First-principles data

With HSE, we obtain for interstitial H near the interface of amorphous La2O3 on amorphous SiO2 (2.8 Å into the amorphous La2O3 from interface 1, bonded to 1 La + 1 O at charge +1, bonded to 4 La at charge -1) (remark: one site in one model; not converged with the cell's size; its depth differs with its charge; this method missed its lab check) a (+1/-1) charge transition level above the VBM of amorphous La2O3 of 3.24 eV, a separation between the amorphous La2O3 conduction-band edge and the +1/-1 trap level, E_C − E_t of 1.49 eV, a (+1/-1) charge transition level above the VBM of amorphous SiO2 of 5.34 eV and a separation between the amorphous SiO2 conduction-band edge and the +1/-1 trap level, E_C − E_t of 2.14 eV.

With HSE, we obtain for O vacancy in the vicinity of the a-HfO2/a-La2O3 interface (z = 4.1 Å into a-HfO2 (z = 0 at interface 2), bonding neighbors: 3 Hf) (remark: one site in one model; the glass itself may hold the carrier; this method missed its lab check) a (0/-2) charge transition level above the VBM of amorphous La2O3 of 4.21 eV, a separation between the amorphous La2O3 conduction-band edge and the 0/-2 trap level, E_C − E_t of 0.51 eV, a (0/-2) charge transition level above the VBM of amorphous HfO2 of 4.96 eV and a separation between the amorphous HfO2 conduction-band edge and the 0/-2 trap level, E_C − E_t of 0.60 eV.